First-principles data

Compound	Symmetry	Functional	Total magnetic moment per atom [μ_B/atom]
Zr4Ni4Ge3Si	P-43m	r2SCAN+rVV10	0.00
Cu4Si	Cmcm	r²SCAN	0.00
Zn₂CdMgSe₄	I4̄2m, no. 121	r2SCAN+rVV10	0.00
MoSnO₄	P2₁3, no. 198	r²SCAN	0.00
Na₇AsS₂	I4/mmm, no. 139	HSE06+D3	0.00
ZrScLa₂N₄	P3̄m1, no. 164	r²SCAN	0.00
Co₂Hf₄N	Fd3̄m, no. 227	r²SCAN	0.00
Al₇Mn₄YTe₁₆	P4̄, no. 81	HSE	0.00
Au₂Mo₂CO₂	R3̄m, no. 166	r²SCAN	0.00
ZnFe	P4/nmm, no. 129	r²SCAN	0.00
NaGeNbO5	P21/c	r²SCAN	0.00
B₄C	Cm, no. 8	r²SCAN	0.00